First-principles data

[r2SCAN] Zr3NiC (Cmcm, No. 63): net magnetic moment = 0.00 μB per atom
[the study of a defect (r2SCAN, against HSE06's band edges)] Mg2ZnS3 (Cc, No. 9), As incorporated on the S sublattice (As_S): defect's formation energy in mid-gap, under the growth that favours it = 1.42 eV
[r2SCAN] Tb(SeO3)F (P21/m), (100) surface: surface energy = 0.52 J/m²
[r2SCAN+rVV10] Sn3Bi2Sb6 (R-3m): volume = 30.7 Å³ per atom
[r2SCAN+rVV10] (01-1)-oriented NbBrCl4 surface (P-1, No. 2): surface energy = 0.11 J/m²
[a search for hops corrected in HSE06 (with a learned potential, which alone relaxed some or all structures)] Zn2NiSeO6 (R3, No. 146), ion: Cu, by: interstitial, directions: 1: migration barrier for interstitial Cu along the easiest path, by HSE06 = 0.76 eV
[r2SCAN] (211)-oriented BaBi3 surface (Pm-3m, No. 221): surface energy = 0.36 J/m²
[r2SCAN] BiPdS (P213), (100) surface: work function = 4.60 eV
[r2SCAN+rVV10] Cd5TeSe4 (Imm2): formation energy = -0.68 eV per atom
[r2SCAN] (010)-oriented HoZr3Ir2 surface (Pmc2_1, No. 26): work function = 3.04 eV
[r2SCAN+rVV10] La4Ir2Br (R-3m, No. 166): shear modulus = 16 GPa, Young's modulus = 42 GPa
[r2SCAN+rVV10] orthorhombic bismuth metasilicate (Cmc2_1, No. 36): computed least direct gap = 3.27 eV